amorphous SiO2 with 4.1 OH/nm², band of the symmetric C-H stretch of CH3 bonded to N (2 modes per cell) at the reacting site after the step O-H* + O-Hf(C5H5)(NMe2)2* → (O)2Hf(C5H5)(NMe2)* + HNMe2 (earlier: HfCp(NMe2)3 binds at O-H and loses NMe2 as HNMe2), A_cell = 1.5 nm² by PBEsol (remark: not checked against measurements; one small patch, and a learned potential made the glass; the product may have lower forms; rough, from few k-points) -> absolute IR intensity A per cell (E ∥ surface, both directions summed) 350 km/mol
H-terminated Ge(100)-(2×1) (one H per dimer atom), band of the bend of GeH bonded to three Ge (16 modes per cell), A_cell = 1.3 nm² by PBEsol (remark: not checked against measurements) -> infrared intensity per cell for polarization perpendicular to the surface 1.7 km/mol
otherwise hydrogen-saturated 2×1 silicon (001) surface, band of the bend of GeH bonded to Ge and two Si (2 modes per cell) at the reacting site after the step SnH4(g) → SnH3* + H* (at the two atoms of one dimer (bare Ge and bare Ge)), A_cell = 2.4 nm² by PBEsol (remark: not checked against measurements; the product may have lower forms) -> infrared intensity per cell for polarization perpendicular to the surface 0.7 km/mol
β-Si3N4(0001) with 6.0 NH2 and 6.0 NH per nm², band of the antisymmetric deformation of CH3 bonded to N (12 modes per cell) at the reacting site after the step N-H* + Hf(NMe2)4 → N-Hf(NMe2)3* + HNMe2, 1.5 nm² cell by PBEsol (remark: not checked against measurements; the product may have lower forms; rough, from few k-points) -> absolute IR intensity A per cell (E ∥ surface, both directions summed) 100 km/mol